formula; space group; case; functional; Seebeck coefficient S at T = 600 K and doping concentration 1e+18 cm⁻³ [μV K⁻¹]; Seebeck coefficient S at T = 600 K and doping concentration 1e+19 cm⁻³ [μV K⁻¹]; Seebeck coefficient S at T = 600 K and doping concentration 1e+20 cm⁻³ [μV K⁻¹]; Seebeck coefficient S at T = 600 K and doping concentration 1e+21 cm⁻³ [μV K⁻¹]
SnSe₂O₆; P2₁/c; holes; r2SCAN with spin–orbit coupling; 739; 541; 344; 156